amorphous gallium-zinc oxide (1:5 Ga:Zn), Zn atom (bonded to 4 O; 2.95 Å from the defect) at interstitial H (charge -1; as H on metal; nearest metals Zn at 1.6 Å, Ga at 2.6 Å, Zn at 2.7 Å, Zn at 3.0 Å and Ga at 3.0 Å) / LAK on r2SCAN geometries (remark: such values missed their lab check; a learned potential made the glass; usually not the lowest form at this charge; includes a lasting rearrangement of the glass) / electric quadrupole interaction constant C_Q(⁶⁷Zn): -17.7 MHz
amorphous indium-zinc oxide (1:5 In:Zn), Zn atom (with a share of the trapped electrons; neighbours O at 1.92 and 1.98 Å; nearest metal Zn at 2.49 Å; 3.0 Å from the defect) at interstitial H (charge -1; as a hydroxyl; nearest metals Zn at 2.4 Å, Zn at 2.4 Å, Zn at 2.4 Å, Zn at 2.6 Å and Zn at 2.7 Å) / r2SCAN meta-GGA (remark: such values missed their lab check; a learned potential made the glass; metals trap two of the electrons, and in HSE06 such forms are almost never as stable as charge +1; includes a lasting rearrangement of the glass) / electric quadrupole interaction constant C_Q(⁶⁷Zn): 44.4 MHz / electric field gradient asymmetry parameter: 0.63
amorphous indium-zinc oxide (1:3 In:Zn), Zn atom (bonded to 4 O; 3.64 Å from the defect) at an O vacancy (charge +2; the missing O was bonded to 2 In and 2 Zn; nearest metals Zn at 2.3 Å, Zn at 2.4 Å, In at 2.5 Å, In at 2.6 Å and Zn at 2.9 Å) / r2SCAN meta-GGA (remark: such values missed their lab check; a learned potential made the glass) / electric quadrupole interaction constant C_Q(⁶⁷Zn): 11.7 MHz / electric field gradient asymmetry parameter: 0.70
amorphous gallium-zinc oxide (1:1 Ga:Zn), Zn atom (bonded to 4 O; to 3 O without the defect; 3.19 Å from the defect) at an O vacancy (charge +2; the missing O was bonded to 2 Ga and 1 Zn; nearest metals Zn at 1.8 Å, Ga at 2.0 Å, Ga at 2.4 Å, Ga at 3.0 Å and Zn at 3.2 Å) / HSE06 on r2SCAN geometries (remark: such values missed their lab check; a learned potential made the glass) / electric quadrupole interaction constant C_Q(⁶⁷Zn): 23.1 MHz
amorphous In-Zn oxide (In:Zn = 1:2), Zn atom (bonded to 4 O; 3.04 Å from the defect) at an O vacancy holding two H (charge 0; as two H on metals; the missing O was bonded to 2 In and 2 Zn; nearest metals In at 2.1 Å, Zn at 2.2 Å, Zn at 2.4 Å, In at 2.8 Å and Zn at 3.0 Å) / r2SCAN meta-GGA (remark: such values missed their lab check; a learned potential made the glass; includes a lasting rearrangement of the glass; the sign means little, as η is near 1) / electric quadrupole interaction constant C_Q(⁶⁷Zn): -16.1 MHz / electric field gradient asymmetry parameter: 1
a-InGaZnO (In:Ga:Zn = 2:1:3), Zn atom (bonded to 4 O at 1.85 to 2.06 Å), pristine structure from quench run 6 / HSE06 on r2SCAN geometries (remark: such values missed their lab check; a learned potential made the glass) / electric quadrupole interaction constant C_Q(⁶⁷Zn): -30.1 MHz
amorphous In-Ga-Zn oxide (In:Ga:Zn = 1:3:6), Zn atom (bonded to 4 O; 3.52 Å from the defect) at an O vacancy (charge +2; the missing O was bonded to 1 Ga and 3 Zn; nearest metals Zn at 2.0 Å, Zn at 2.1 Å, Zn at 2.1 Å, Ga at 2.5 Å and Zn at 3.2 Å) / r2SCAN meta-GGA (remark: such values missed their lab check; a learned potential made the glass) / electric quadrupole interaction constant C_Q(⁶⁷Zn): 17.7 MHz / electric field gradient asymmetry parameter: 0.56
low-density a-InGaZnO4 model with ρ = 5.53 g·cm⁻³, Zn atom (bonded to 4 O; 3.25 Å from the defect) at an O vacancy holding two H (charge 0; as two H on metals; the missing O was bonded to 3 In and 1 Ga; nearest metals Ga at 1.9 Å, In at 2.3 Å, In at 2.4 Å, In at 2.8 Å and Zn at 3.3 Å) / r2SCAN meta-GGA (remark: such values missed their lab check; a learned potential made the glass; includes a lasting rearrangement of the glass) / electric quadrupole interaction constant C_Q(⁶⁷Zn): 23.1 MHz / electric field gradient asymmetry parameter: 0.83